First-principles data

formula & case & functional & density of states within about 0.2 eV of the Fermi level [states/eV per atom] \\
\hline
Ru$_2$GeSi & thin (100)-oriented layer, about 10 Å thick, with Sn for the outermost Ge & DFT-PBE & 0.784 \\